{"compound": "FePd4", "space_group": "R-3m", "system": "Cr substituting for Fe, 14.3% Cr", "method": "PBE", "density of states within about 0.4 eV of the Fermi level [states/eV per atom]": 1.198, "spin polarisation near the Fermi level [%]": -9.79, "net spin moment of the cell [μB]": 25.2, "largest spin moment on one atom [μB]": 3.047}
{"compound": "RuNiAl2", "space_group": "P4mm", "method": "rSCAN", "density of states within about 0.4 eV of the Fermi level [states/eV per atom]": 0.415}
{"compound": "WMo3C4", "space_group": "Pmm2", "system": "neutral Mo vacancy (site 1 of 2), 32-atom cell", "method": "revPBE", "density of states within about 0.4 eV of the Fermi level [states/eV per atom]": 0.318}
{"compound": "IrSi2", "space_group": "Fm-3m", "system": "neutral N at an interstitial site, 48 atoms/cell", "method": "PBEsol", "density of states within about 0.4 eV of the Fermi level [states/eV per atom]": 0.348}
{"compound": "TiMo2TaS8", "space_group": "Pmm2", "system": "neutral S-on-Mo antisite defect (site 1 of 2), 24 atoms/cell", "method": "rev-vdW-DF2", "density of states within about 0.4 eV of the Fermi level [states/eV per atom]": 0.464}
{"compound": "CuHf2Sb3", "space_group": "P-4m2", "system": "Mg atom occupying a Cu lattice site, 1 in every 4 substituted", "method": "PBE", "density of states within about 0.4 eV of the Fermi level [states/eV per atom]": 0.522}
{"compound": "NaCuAs", "space_group": "P63/mmc", "system": "neutral Cu vacancy, 24-atom cell", "method": "PBE", "remark": "doubtful", "density of states within about 0.4 eV of the Fermi level [states/eV per atom]": 0.603}
{"compound": "Hf2ZrTiSi4", "space_group": "Pm", "method": "PBEsol", "density of states within about 0.4 eV of the Fermi level [states/eV per atom]": 0.325}
{"compound": "InBP2", "space_group": "R3m", "method": "revPBE+D3(BJ)", "density of states within about 0.4 eV of the Fermi level [states/eV per atom]": 0.091}
{"compound": "FeCoSi", "space_group": "P-3m1", "system": "(0001) biaxial strain ε_∥ = -1.2%, ordered-cell indexing", "method": "PBE", "density of states within about 0.4 eV of the Fermi level [states/eV per atom]": 0.651, "spin polarisation near the Fermi level [%]": -14.05, "largest spin moment on one atom [μB]": 2.672}
{"compound": "Ba4Mg2In2Si3Ge", "space_group": "Fmm2", "method": "r²SCAN", "density of states within about 0.4 eV of the Fermi level [states/eV per atom]": 0.422, "energy of mixing from Ba2MgInGe2 and Ba2MgInSi2 in the Pmm2 structure [meV/atom]": 1.386}
{"compound": "Hf5C2N3", "space_group": "C2/m", "method": "PBE", "density of states within about 0.4 eV of the Fermi level [states/eV per atom]": 0.220}